With LDA, we obtain for Hf3SSe5 [P3m1] an E_f of -1.39 eV per atom.
Calculations on tetragonal intermetallic Ti2AgAl8 [P4/mmm, no. 123] with SevenNet-0 (machine-learned potential) yield an E_f of -0.33 eV per atom.
With PBEsol, we obtain for hexagonal lanthanum silicide (LaSi2) [P6/mmm, no. 191] an E_f of -0.70 eV per atom. Experimentally, LaSi2 (I41/amd) has a formation enthalpy of -183 kJ/mol (298 K).
With MS-PBEl, we obtain for tetragonal silver copper titanium selenide (Ag2Cu2TiSe4) [I-42m, no. 121] (remark: doubtful: it includes the strain energy of another functional's geometry) an E_f of -0.43 eV per atom.
Calculations on orthorhombic intermetallic Ti5Mo [Cmmm, no. 65] with HSE06 yield an E_f of -0.01 eV per atom.
Calculations on cubic intermetallic HfAuCu4 [F-43m, no. 216] with r2SCAN+SOC yield an E_f of -0.29 eV per atom.
With PBEsol+SOC, we obtain for hexagonal ordered ScTe0.5Se0.5 [P63/mmc, no. 194] (remark: doubtful: it includes the strain energy of another functional's geometry) an E_f of -1.49 eV per atom.
Calculations on La2AsO2 [I4/mmm] with r2SCAN yield an E_f of -2.91 eV per atom.
With LDA, we obtain for tetragonal intermetallic Y2NiMg [P4/mmm, no. 123] an E_f of -0.25 eV per atom.
Calculations on Cs2BaSrCl6 [P4/m] with BEEF-vdW yield an E_f of -2.51 eV per atom.
With r2SCAN, we obtain for trigonal intermetallic Mg3In2 [P-3m1, no. 164] an E_f of -0.02 eV per atom.
With AM05, we obtain for Cd3Pt6CoNi2 [C2/m] (remark: doubtful: it includes the strain energy of another functional's geometry) an E_f of -0.10 eV per atom.
With PBEsol, we obtain for tetragonal AlAsO4 [I41/amd, no. 141] an E_f of -1.83 eV per atom. In the lab, AlAsO4 (P3121) shows a formation enthalpy of -1431.1 kJ/mol, or -2.4721 eV/atom (298.15 K).
Calculations on YIr2GeP [I4mm] with AM05 yield an E_f of -0.89 eV per atom.
Calculations on orthorhombic intermetallic TiCoZn [Cmcm, no. 63] with MACE-MPA-0 (machine-learned potential) yield an E_f of -0.30 eV per atom.
Calculations on Mo2Al [P63/mmc] with HSE06 yield an E_f of 0.08 eV per atom.
With HSE06, we obtain for V7Pt [I4/mmm] an E_f of -0.31 eV per atom.
With WC, we obtain for orthorhombic lead germanide (Pb3Ge5) [Pmm2, no. 25] (remark: doubtful: it includes the strain energy of another functional's geometry) an E_f of 0.22 eV per atom.
With SCAN, we obtain for rhombohedral indium gallium aluminum nitride (In2GaAlN4) [R3m, no. 160] (remark: doubtful: it includes the strain energy of another functional's geometry) an E_f of -0.52 eV per atom.
Calculations on rhombohedral rhodium fluoride (RhF3) [R-3c, no. 167] with LDA (remark: doubtful: it includes the strain energy of another functional's geometry) yield an E_f of -1.70 eV per atom. Measurements on it find a formation enthalpy of -143.6 kcal/mol (298 K).
With optB88-vdW, we obtain for monoclinic ordered MgS0.25Te0.75 [Cm, no. 8] an E_f of -1.13 eV per atom.
Calculations on hexagonal zinc tungsten nitride (ZnWN2) [P63/mmc, no. 194] with RPA@r2SCAN yield an E_f of -0.37 eV per atom.
Calculations on Sb2CrO2Se3 [I4/mmm] with PBEsol yield an E_f of -0.62 eV per atom.
With PBEsol, we obtain for orthorhombic tantalum indium carbide (Ta3InC) [Cmcm, no. 63] an E_f of -0.29 eV per atom.
Calculations on Mo2Ru3Ni [P3m1] with HSE06 yield an E_f of 0.18 eV per atom.
Calculations on orthorhombic intermetallic CdAu5Ag2 [Immm, no. 71] with MACE-MPA-0 (machine-learned potential) yield an E_f of -0.09 eV per atom.
Calculations on orthorhombic CuAsTe [Pmn21, no. 31] with PBEsol yield an E_f of 0.04 eV per atom.
Calculations on ZrNi2Si2 [I4/mmm] with HSE06 (remark: doubtful: it includes the strain energy of another functional's geometry) yield an E_f of -0.88 eV per atom.
Calculations on monoclinic ordered Mg0.5Cd0.5Te [Pm, no. 6] with HSE06 (remark: doubtful: it includes the strain energy of another functional's geometry) yield an E_f of -0.76 eV per atom.
With HSE06, we obtain for orthorhombic MgB2C2 [Pnnm, no. 58] an E_f of -0.20 eV per atom.
With MACE-MPA-0 (machine-learned potential), we obtain for orthorhombic In4GaAs4P [Imm2, no. 44] an E_f of -0.26 eV per atom.
With r2SCAN, we obtain for MgHgZn2Te3Se [Cm] an E_f of -0.64 eV per atom.